Simulation summary

NaAlI4 (space group Pnma, No. 62), point defect K_Na, 1/4 substitution by SCAN (remark: doubtful: it includes the strain energy of another functional's geometry) → ΔE_sub -0.6 eV
Sn3Ge5 (space group P-43m, No. 215) by PBE → V/N 28 Å³ per atom
ZrSn3Si4S2O14 (space group Pm, No. 6) by MACE-MPA-0 (machine-learned potential) → shear sound speed (polycrystalline) 2.892 km s⁻¹, Debye temperature from elastic constants 406.4 K
AlIn5P6 (space group P31m, No. 157) by PBE+D3 → me* 0.08 m_0